DFT results

N vacancy in a stack of orthorhombic Hf0.5Zr0.5O2 between TiN(111) electrodes, N = 6.3×10¹³ cm⁻², inside the electrode at 1.2 Å from interface 1, first shell of 6 Ti | PBEsol (remark: one site in one model; the oxide holds a little charge at the Fermi level; only its sign was checked against measurements) | shift of the electron barrier (positive if the effective work function rises): 0.00 eV
layered hexagonal (held flat) Al0.75Sc0.25N with Ga on 8.33% of the cation sites, clamped to the wurtzite phase's (0001) plane at 0% biaxial strain, one quasi-random Al32Sc12Ga4N48 cell | r2SCAN+rVV10 (remark: not checked against measurements) | lattice constant a: 3.224 Å | lattice constant c: 4.511 Å
amorphous Al2O3 on amorphous InGaZnO4, In atom (bonded to 3 O at 2.11 to 2.31 Å and 1 Al at 2.87 Å; 2.0 Å from the defect's centre; 0.9 Å into the amorphous InGaZnO4 from the interface) at an O vacancy (charge 0; 0.4 Å into the amorphous Al2O3 from the interface) in a stack | HSE06 ΔSCF (remark: atoms' shifts narrowly missed their lab check; one small model of the interface; includes a wider rearrangement of the stack) | core-level In 3d binding-energy shift (relative to the mean line inside the amorphous InGaZnO4 without the defect): -0.23 eV
AlNi (No. 221), under (123)[-1-11] shear, all other stress components relaxed | r2SCAN | true shear stress (at 21% shear strain): 6.45 GPa | true shear stress (at 24.5% shear strain): 7.07 GPa | true shear stress (at 28% shear strain): 7.49 GPa | true shear stress (at 29.8% shear strain): 7.91 GPa | true shear stress (at 31.5% shear strain): 8.09 GPa | true shear stress (at 35% shear strain): 8.30 GPa
gas-phase reaction SbH2Et → SbH3 + C2H4 | transition-state theory on ωB97M-V//PBE0-D3(BJ) (remark: not checked against measurements) | log10 of the high-pressure rate constant in s⁻¹ (200 °C): -15.3 | log10 of the high-pressure rate constant in s⁻¹ (300 °C): -10.2 | log10 of the high-pressure rate constant in s⁻¹ (400 °C): -6.7
a-Si2N2O (NH2: 1.7 nm⁻², OH: 3.4 nm⁻², NH: 3.4 nm⁻²), reaction N-H* + BCl3 → N-BCl2* + HCl, 1.18 nm² slab cell, gas phase at 10 Pa | transition-state theory on optB88-vdW//r2SCAN+rVV10 (remark: not checked against measurements; its edge-sharing tetrahedra may be unusually reactive; one patch of a glass that a learned potential made; the adsorbed by-product has given its proton to another atom; the slab has a lower form; with estimated vibrations) | Arrhenius activation energy of desorption of the gaseous product (250 °C): 0.53 eV | log10 of the rate constant of desorption of the gaseous product in s⁻¹ (250 °C): 10.9
N at the coincidence interface of Cu(111) with two sheets of graphene, most stable interstitial site, one solute atom per 0.66 nm², matched at 12:13 surface cells, rotated by 16.1°, graphene strained by -1.5% and -1.5% | r2SCAN+rVV10 (remark: not checked against measurements; an idealized interface, with no sites tried inside the graphene) | segregation energy from an interstitial site in bulk Cu (negative if bound): -0.54 eV
clean ruthenium (0001) surface, reaction Hf(NMe2)4 → Hf(NMe2)3* + NMe2* (Hf(NMe2)4 = tetrakis(dimethylamido)hafnium) at a full inhibitor layer of CF3COOH (bound by CF3COOH → C2O2F3* + ½ H2; 6.3 per nm²), surface cell area 1.57 nm² | optB88-vdW//r2SCAN+rVV10 (remark: not checked against measurements; from a constrained structure, not a true saddle; its electronic state is in doubt; the adsorbed precursor is ionized, so this holds only at about one per cell; the inhibitors move aside, over an unknown barrier) | activation barrier (from the adsorbed state): 6.41 eV
InP, diffusion of interstitial chlorine, path: the lowest for long-range travel, charge +1 | r2SCAN | migration barrier: 1.11 eV
YAG (Y3Al5O12) (Ia-3d), interstitial Cl | HSE06 (remark: the guest may have taken a host atom's site) | distance from the Cl atom to its nearest neighbour, Al (charge +2): 2.33 Å | distance from the Cl atom to its nearest neighbour, Al (charge -1): 2.22 Å
α-cristobalite SiO2(101) with a single-silanol density of 4.9 nm⁻², band of the O-H stretch of hydrogen-bonded OH bonded to Si (one mode per cell) at the reacting site after the step O-H* + Ru(EtCp)(dmpd) → O-Ru(EtCp)* + Hdmpd (dmpd = 2,4-dimethylpentadienyl), 1.6 nm² surface cell | r2SCAN+rVV10 (remark: such values missed their lab check in r2SCAN+rVV10; the product may have lower forms) | harmonic wavenumber: 3506 cm-1 | harmonic wavenumber with D in place of H: 2556 cm-1
a free-standing (110) film of 10 cation layers cut from zinc blende (F-43m) AlN, indexed on a 4.4 × 4.4 × 4.4 Å cell, bare | r2SCAN+rVV10 (remark: not checked against measurements; the k-mesh can miss a band edge) | ionisation energy (mean of both faces): 5.87 eV | electron affinity (mean of both faces): 2.62 eV | theoretical band gap (counting any surface states): 3.25 eV
0.5 ML O(3-fold hollow)/Mo(110)-(2×1), surface Mo atom (bonded to O and 10 Mo, and to Cl of the adsorbate; 1.1 Å below the adsorbate-free surface's top heavy atom; one of 4 alike) beside reacted TiCl4 (split into Cl2Ti (on Mo and O) and 2 × Cl (on Mo)), adsorbate coverage of 0.89 per nm² | PBEsol ΔSCF on r2SCAN+rVV10 geometries (remark: its lab check passed, but had no case like this; other products may be lower) | core-level Mo 3d5/2 binding energy (from the Fermi level, calibrated to one measured line): 228.11 eV | core-level Mo 3d5/2 binding-energy shift (relative to the substrate's own line): 0.22 eV
[Zn(H2O)6]²⁺ + NH3 ⇌ [Zn(NH3)(H2O)5]²⁺ + H2O in water | ωB97M-V/SMD//B3LYP-D4 with 12 explicit outer waters plus a DLPNO-CCSD(T) correction found without them (remark: the same calculation in ωB97M-V/SMD missed its lab check; the method's mean absolute error on like measurements is 2.3 log units) | log10 of the binding constant at 25 °C: 5.3
tetragonal HfO2 (P42/nmc) with cation sites 6.25% occupied by Si and O sites 3.12% vacant, uncompensated, no applied stress, one SQS realization with cell contents Hf30Si2O62 | r2SCAN (remark: not checked against measurements; the tetragonal cell is distorted, and is tetragonal only on average; the cell is held, and may deform if free) | mean optical permittivity: 4.99
Mg/Si co-substituted wurtzite AlN with cation-site fractions of 16.7% Mg and 16.7% Si, (0001) film, +3% biaxial strain, one Al32Mg8Si8N48 SQS | r2SCAN+rVV10 | mean Bader charge of Al: 2.49 e | mean Bader charge of Mg: 1.70 e | mean Bader charge of Si: 3.12 e | mean Bader charge of N: -2.47 e
In-Ga-Zn oxide (amorphous, 3:1:2 metal atomic ratio), Zn atom (bonded to 4 O at 1.94 to 2.00 Å), sample 4, generated by quenching, no defect introduced | r2SCAN (remark: such values missed their lab check; a learned potential made the glass) | quadrupole coupling C_Q of ⁶⁷Zn: 21.6 MHz | field-gradient asymmetry η: 0.14
otherwise bare GaN(10-10), reaction NH2* + H* → NH* + H2(g) (elimination from an adsorbed fragment; the group's H leaves with the other site's H, and its N atom bonds to that site) at two bonded surface atoms (Ga-NH2 and N-H), 1.32 nm² supercell | RPBE//r2SCAN+rVV10 (remark: not checked against measurements) | reaction energy (to the separated products): 3.55 eV
otherwise clean Ge(001)-2×1 with in-plane strain ε∥ = −3.0%, reaction BH2* → BH* + H* (decomposition of an adsorbed fragment; the group's H moves to a surface Ge atom that is two bonds from its site, and its B atom bonds to a surface Ge atom that is bonded to its site) at the two atoms of one dimer (Ge-BH2 and Ge-H), 2.41 nm² supercell | transition-state theory on r2SCAN+rVV10 (remark: this method missed its lab check on barriers; the surface rearranged as it relaxed) | log10 of the rate constant of crossing the barrier in s⁻¹ (300 °C): -0.5 | log10 of the rate constant of crossing the barrier in s⁻¹ (400 °C): 1.5 | log10 of the rate constant of crossing the barrier in s⁻¹ (500 °C): 3.0
clean Si(001)-2x1, one subsurface P just under the site, reaction BH3(g) → BH2* + H* (dissociative adsorption) at the two atoms of one dimer (bare Si and bare Si), 2.36 nm² supercell | HSE06-D3(BJ)//r2SCAN+rVV10 (remark: not checked against measurements; its electronic state is in doubt) | reaction energy (from the separated reactants to the product): -2.17 eV
dissociative (e,2e) reaction of gas-phase MgI2 leading to neutral MgI and the I⁺ ion | PBE0-D3(BJ)//ωB97X-D3(BJ) (remark: not checked against measurements) | thermochemical threshold energy at 0 K: 13.67 eV
pair of neutral V and Os atoms in vacuum, pair energy minus the sum of the isolated-atom energies, lowest state found | scalar-relativistic LDA (remark: not checked against measurements; lacks spin-orbit coupling, which matters here) | interaction energy (1.6 Å apart): -4.401 eV | interaction energy (1.8 Å apart): -6.876 eV
bare Co(0001) substrate, ordered monolayer of the alkyne C10H18 (R-C≡CH → RCC* + ½ H2, R = octyl), packing density 5.44 molecules/nm², 2 per supercell | rev-vdW-DF2 (remark: not checked against measurements; uncertain by about 0.2 μB) | change in the ferromagnetic slab's spin moment on coating: -1.6 μB per molecule
Si–Si bond oxidation in Si(OH)3-SiH3 (Si cluster model) by aqueous HO2⁻, 4 extra explicit H2O, [etchant] = 1 M, multistep oxidation pathway | ωB97M-V/C-PCM//B3LYP-D4 (remark: this method missed its lab check) | Gibbs energy of the reactant complex relative to the separated reactants (25 °C): -24.8 kJ/mol | Gibbs energy of the first transition state relative to the separated reactants (Si-O forms, 25 °C): 13.5 kJ/mol | Gibbs energy of the intermediate relative to the separated reactants (adduct, 25 °C): -10.8 kJ/mol | Gibbs energy of the second transition state relative to the separated reactants (Si-O forms, Si-Si breaks, O-O breaks and H transfer, 25 °C): 20.7 kJ/mol | Gibbs energy of the product complex relative to the separated reactants (25 °C): -574.3 kJ/mol